{"compound": "HCl adsorbed on W(110), with half a layer of O in threefold hollows (2×1)", "system": "coverage 0.88 per nm², reacted: split into Cl (on W) and H (on W), 1 Cl-H bond opened", "method": "r²SCAN+rVV10", "remark": "not checked against measurements; other products may be lower", "ΔE_ads, reactive, from the gas phase (exothermic < 0) [eV]": -2.22}
{"compound": "Sc-substituted wurtzite AlN (33.3% cation-site substitution)", "system": "(0001) film at -3% biaxial strain, one quasi-random Al32Sc16N48 cell, lowest unconstrained path found for polarization reversal in 48 formula units", "method": "r²SCAN+rVV10", "V‡ per cation site [Å3]": 23.06, "axial ratio c/a of the saddle-point configuration": 1.682, "calculated bandgap (at the transition state) [eV]": 3.45}
{"compound": "Ga dangling bond (backed by two As and one O) with added H near the interface of Al2O3 on cation-terminated In0.5Ga0.5As(001)", "system": "0.4 Å into the In0.5Ga0.5As from interface 1, the upper cation-terminated (001) face of In0.5Ga0.5As against Al2O3", "method": "HSE06 hybrid DFT", "remark": "one site in one model", "net spin polarization N↑ − N↓ in charge state 0 [μB]": 0.00}
{"compound": "Ru_4 on clean GaN(10-10)", "system": "unreacted with the surface", "method": "rev-vdW-DF2", "remark": "the same calculation in r2SCAN+rVV10 missed its lab check; a larger cell may hold a lower, longer shape", "energy of the heaped or upright form less the flat-lying form [eV]": 1.10}
{"compound": "TaN(100) slab (cubic polymorph), initially bare, with Cl surface coverage of 20.8 atoms per square nanometre", "system": "removal of one surface atom as TaCl(g), 0.77 nm² cell", "method": "r²SCAN+rVV10", "remark": "not checked against measurements; a rebuilt layer, which a real surface needn't reach; an upper bound; r2SCAN+rVV10's magnetism here may be an artefact; the slab may be too thin; the starting surface has a lower form", "energy required for removal at the least strongly held site found, any ligands being taken from the surface [eV]": 6.91}
{"compound": "gas-phase ion-pair formation e⁻ + Mo(NtBu)Me → Mo(NtBu)⁺ + CH3⁻ + e⁻", "method": "ωB97M-V//ωB97X-D3(BJ)", "remark": "not checked against measurements", "thermodynamic threshold (T = 0 K) [eV]": 8.79}
{"compound": "interstitial O at the coincidence interface of Al3Sc(111) with Si-terminated 3C-SiC(111)", "system": "one solute atom per 1.16 nm², matched at 4:13 surface cells, rotated by 13.9°, SiC strained by 4.1% and 4.1%", "method": "GGA-PBEsol", "remark": "the same calculation in r2SCAN missed its lab check; an idealized interface, with no sites tried inside the SiC; the conductor would break within itself first", "solute-induced change in the work of separation per solute atom in the Rice-Wang model, solute on the Al3Sc side after fracture (negative = embrittling) [eV]": -0.26}
{"compound": "polar orthorhombic (Pca21) HfO2 with Cd on 3.12% of the cation sites and compensating vacancies on 1.56% of the O sites", "system": "stress-free, one quasi-random Hf31CdO63 cell", "method": "r²SCAN+rVV10", "density (ρ) [g/cm^3]": 10.391, "effective phonon frequency of the polar modes [cm⁻¹]": 309}